Calculated properties

When Sc4Pt3 in No. 166 is calculated with r²SCAN, the near-Fermi-level density of states (DOS, window half-width ≈ 0.2 eV) is 0.493 states/eV per atom.

We ran GGA-PBEsol on Zn2AgB in No. 160 and found that its near-Fermi-level density of states (DOS, window half-width ≈ 0.2 eV) is 0.209 states/eV per atom, its average vF is 9.244 10⁵ m/s, its orientationally averaged unscreened plasma frequency is 7.405 eV, its unscreened plasma energy in the basal plane is 7.879 eV, its c-axis Drude plasma frequency is 6.350 eV and its ⟨ρλ⟩ (orientational average) is 10.31 10⁻¹⁶ Ω m².

When FePtNi in I4mm is calculated with r²SCAN, the near-Fermi-level density of states (DOS, window half-width ≈ 0.2 eV) is 0.708 states/eV per atom, the average vF is 4.475 10⁵ m/s, the DOS spin polarization near EF is -56.33 %, the Voigt–Reuss–Hill shear modulus is 75.07 GPa, the modulus of elasticity (Hill average) is 201.7 GPa and the elastic modulus C11 is 320.3 GPa.

We ran TM on ordered Al0.75In0.25Se in No. 221 (remark: doubtful) and found that its near-Fermi-level density of states (DOS, window half-width ≈ 0.2 eV) is 0.472 states/eV per atom.